Calculated properties

formula  symmetry  system  method  EA [eV]
Hg2Zn2STe3(010) surface  Cm  10.8 Å slab  PBEsol  4.3
Hf2N2O(010) surface  P21/m  5.1 Å slab  HISS  2.0
HfWO4(100) surface  P4/nmm  3.5 Å slab  r²SCAN  3.6
SrHgO2  -  (11-20) film, about 12 Å thick  PBEsol+D3(BJ)  2.4
B5P2AsSb2(100) surface  C2  15.3 Å slab  PBEsol  4.5
BaGaAlTe4  P4/nbm  (100) surface, 4.2 Å film  HSE06  3.1
Pb5S2SeTe2(010) surface  C2/m  8.7 Å slab  r²SCAN  3.5
SrInAlGe2(11-20) surface  P3m1  8.7 Å slab  PBEsol+D3  3.5
MgCd2ZnS4  R3m  (11-20) surface, 8.0 Å film  HISS  3.5
In4P3As(11-20) surface  P3m1  4.2 Å slab  PBEsol  3.6
KAgSe(100) surface  P4/nmm  4.4 Å slab  PBEsol+D3(BJ)  1.6
CaCdI4  C2/m  2D sheet, layer number N = 1  rVV10  4.4